Calculated properties

Q: What does r2SCAN+rVV10 give for vacancy-compensated Tm-doped Pca2₁ ZrO2, Tm on 12.5% of cation sites and vacancies on 3.12% of O sites (zero stress, single Zr28Tm4O62 SQS, single domain, axis 1 ∥ long axis, axis 3 ∥ P (fluorite reference))?
A: The clamped-ion elastic constant C33 is 422 GPa.

Task: estimate the r2SCAN+rVV10 result for wurtzite AlN with 41.7% Sc on the cation sublattice ((0001) film, equibiaxial strain 0%, one SQS realization (Al28Sc20N48), single polarization domain).
Answer: clamped-ion elastic constant C33 338 GPa

Task: estimate the r2SCAN+rVV10 result for polar orthorhombic (Pca21) ZrO2 with Y on 6.25% of the cation sites and compensating vacancies on 1.56% of the O sites ((001) film at -2% biaxial strain, one quasi-random Zr30Y2O63 cell, single domain, axis 1 the long one and 3 along the polarization as counted from fluorite).
Answer: clamped-ion elastic constant C33 435 GPa

Q: What does r2SCAN+rVV10 give for vacancy-compensated Gd-doped Pca2₁ Hf0.25Zr0.75O2, Gd on 12.5% of cation sites and vacancies on 3.12% of O sites (zero stress, single Zr21Hf7Gd4O62 SQS, single domain, axis 1 ∥ long axis, axis 3 ∥ P (fluorite reference)) (remark: the polar phase is strongly distorted; a more distorted form of the stress-free polar phase is lower; linear only in small strains)?
A: The clamped-ion elastic constant C33 is 428 GPa.

Q: What does r2SCAN+rVV10 give for vacancy-compensated Ba-doped Pca2₁ Hf0.5Zr0.5O2, Ba on 3.12% of cation sites and vacancies on 1.56% of O sites (single-domain (001) epitaxial film at -3% in-plane biaxial strain, single Zr16Hf15BaO63 SQS, 1 ∥ long axis, 3 ∥ polarization defined relative to the fluorite phase)?
A: The clamped-ion elastic constant C33 is 443 GPa.

Q: What does r2SCAN+rVV10 give for vacancy-compensated Yb-doped Pca2₁ ZrO2, Yb on 12.5% of cation sites and vacancies on 3.12% of O sites (zero stress, single Zr28Yb4O62 SQS, single domain, axis 1 ∥ long axis, axis 3 ∥ P (fluorite reference))?
A: The clamped-ion elastic constant C33 is 421 GPa.

Q: What does r2SCAN+rVV10 give for vacancy-compensated Lu-doped Pca2₁ ZrO2, Lu on 6.25% of cation sites and vacancies on 1.56% of O sites (single-domain (001) epitaxial film at -2% in-plane biaxial strain, single Zr30Lu2O63 SQS, 1 ∥ long axis, 3 ∥ polarization defined relative to the fluorite phase)?
A: The clamped-ion elastic constant C33 is 436 GPa.